{"compound": "Hg2Ta2O7", "space_group": "Fd-3m", "method": "r2SCANh", "total (electronic + ionic) dielectric constant": 108}